First-principles data

amorphous InGaZnO4 of low density (4.75 g/cm³), Ga atom (bonded to 5 O at 1.90 to 1.99 Å), defect-free, quenched sample 5
functional: HSE06 on r2SCAN geometries
remark: such values missed their lab check; a learned potential made the glass
NQCC C_Q for Ga-71: 11.7 MHz